Calculations on the reaction GaEt3 → GaEt2* + Et* (dissociative adsorption) on bare α-Al2O3(0001) (slab area 1.37 nm² per cell) with r²SCAN+rVV10 yield a slab HOMO energy vs. vacuum before reaction of -6.70 eV, a lowest unoccupied orbital energy of the unreacted slab on the vacuum scale of -1.34 eV and a product-state change in the outward cell dipole, referenced to the surface before the step of 0.27 e Å. Calculations on the reaction N-SiH(NMe2)2* + N → N-Si(NMe2)2* + NH (hydrogen abstraction by a radical; following N-H* + SiH(NMe2)3 → N-SiH(NMe2)2* + HNMe2; the grafted Si is bonded to one NH of the surface) on β-Si3N4(0001) surface with 6.0 NH2/nm² and 6.0 NH/nm² (slab area 1.50 nm² per cell) with r²SCAN+rVV10 yield a slab HOMO energy vs. vacuum before reaction of -4.39 eV, a lowest unoccupied orbital energy of the unreacted slab on the vacuum scale of -0.66 eV and a Δμ_z per cell at the TS relative to the surface before reaction (z along the outward normal) of -0.08 e Å. Calculations on the reaction F* + H* → HF(g) (recombinative desorption) at neighbouring atoms of two dimers in one row (Si-F and Ge-H) on otherwise clean Si(001)-2×1 (2.36 nm² cell) with r²SCAN+rVV10 (remark: its k-points omit Γ, so the gap may be too wide; the reference surface relaxed to a lower form) yield a slab HOMO energy vs. vacuum before reaction of -5.33 eV, a lowest unoccupied orbital energy of the unreacted slab on the vacuum scale of -4.74 eV and an energy of the slab's highest occupied state with respect to vacuum after reaction and desorption of any gaseous byproduct of -5.34 eV. With r²SCAN+rVV10, we obtain for the reaction O-Ti(NMe2)3* + H2O → O-Ti(NMe2)2(OH)* + HNMe2 (co-reactant's ligand exchange; following O-H* + Ti(NMe2)4 → O-Ti(NMe2)3* + HNMe2; the grafted Ti is bonded to two O of the surface) on hydroxylated monoclinic ZrO2(-111), with 4.5 bridging OH per nm² (1.33 nm² cell) an energy of the slab's highest occupied state with respect to vacuum after reaction and desorption of any gaseous byproduct of -5.85 eV, a lowest unoccupied energy level of the product slab with respect to vacuum, without any gaseous by-product of -2.14 eV and a post-step minus pre-step surface dipole moment per cell (outward positive, any released gas excluded) of -0.14 e Å. With r²SCAN+rVV10, we obtain for the reaction Zr-O-H* + InMe3 → Zr-O-InMe2* + CH4 (next cycle's ligand exchange; following O-H* + ZrCl4 → O-ZrCl3* + HCl and then O-ZrCl3* + H2O → O-ZrCl2(OH)* + HCl and then O-ZrCl2(OH)* + H2O → O-ZrCl(OH)2* + HCl and then O-ZrCl(OH)2* + H2O → O-Zr(OH)3* + HCl; the grafted Zr is bonded to one O and one OH of the surface) on (101)-oriented alpha-cristobalite SiO2 with a silanol number of 4.9 OH/nm2 (all single silanols) (slab area 1.63 nm² per cell) a slab HOMO energy vs. vacuum before reaction of -7.67 eV, a lowest unoccupied orbital energy of the unreacted slab on the vacuum scale of -1.26 eV and a Δμ_z per cell at the TS relative to the surface before reaction (z along the outward normal) of -0.02 e Å. Calculations on the etch step *AlF + *N + HF(g) + H2O(g) → *AlF-F + *N-H + H2O(g), where F is shared with Al (HF splitting its H-F bond over AlF and N, with H2O as the proton's relay) on AlN(10-10), with one F on each top Al and one H on each top N (0.93 nm² cell) with r²SCAN+rVV10 yield a slab HOMO energy vs. vacuum before the reaction step of -8.55 eV, a slab conduction band minimum (CBM) including surface states, relative to vacuum, before reaction of -3.28 eV, a slab HOMO energy vs. vacuum after reaction, with any gas-phase product removed of -8.69 eV and a vacuum-aligned lowest unoccupied level of the product slab, free of gaseous products of -3.44 eV. With r²SCAN+rVV10, we obtain for the etch step *GaF2 + HCl(g) → *GaF2-Cl + H (on 1 O) (HCl splitting its H-Cl bond) on fluorinated β-Ga2O3(010) slab with a terminal F density of 2.9 nm⁻² and a bridging F density of 8.7 nm⁻² (at a site with one Ga that starts bonded to F at 1.75, F at 1.99, O at 1.87, O at 1.87 and O at 2.05 Å, 1.37 nm² cell) (remark: the surface is metastable, as it has a lower form) a slab HOMO energy vs. vacuum before the reaction step of -8.95 eV, a slab conduction band minimum (CBM) including surface states, relative to vacuum, before reaction of -5.68 eV and a transition-state shift in the cell's outward dipole moment, referenced to the surface before the step of 0.07 e Å. Calculations on the etch step *Ga + *AsH2 + HBr(g) → *Ga-Br + AsH3(g) (HBr turning AsH2 into AsH3, with its Br going to Ga; once the site has reacted with 2 HBr) on clean In0.5Ga0.5As(110) surface (supercell cross-section 1.46 nm²) with r²SCAN+rVV10 (remark: its k-points omit Γ, so the gap may be too wide; the alloy is an ordered stand-in) yield a slab HOMO energy vs. vacuum before the reaction step of -5.84 eV, a slab conduction band minimum (CBM) including surface states, relative to vacuum, before reaction of -4.26 eV and a slab HOMO energy vs. vacuum after reaction, with any gas-phase product removed of -6.06 eV. With r²SCAN+rVV10, we obtain for the reaction Si-H* + P(NMe2)3 → Si-P(NMe2)2* + HNMe2 (ligand exchange on a hydrogen-ended surface) on Si(100)-(2×1), with one H on each dimer atom (1.18 nm² cell) (remark: its k-points omit Γ, so the gap may be too wide) a slab HOMO energy vs. vacuum before reaction of -5.26 eV and a lowest unoccupied orbital energy of the unreacted slab on the vacuum scale of -3.56 eV. With r²SCAN+rVV10, we obtain for the reaction O-H* + InMe3 → O-InMe2* + CH4 (first ligand exchange) on amorphous HfO2 with 6.7 OH per nm² (1.19 nm² cell) (remark: one patch of a glass that a learned potential made) a slab HOMO energy vs. vacuum before reaction of -5.68 eV, a lowest unoccupied orbital energy of the unreacted slab on the vacuum scale of -1.43 eV and a Δμ_z per cell at the TS relative to the surface before reaction (z along the outward normal) of -0.01 e Å. With r²SCAN+rVV10, we obtain for the reaction ZrCl4 → ZrCl3* + Cl* (dissociative adsorption) on bare wurtzite ZnO(10-10) (slab area 1.34 nm² per cell) a slab HOMO energy vs. vacuum before reaction of -5.91 eV, a lowest unoccupied orbital energy of the unreacted slab on the vacuum scale of -4.68 eV and a Δμ_z per cell at the TS relative to the surface before reaction (z along the outward normal) of -0.25 e Å.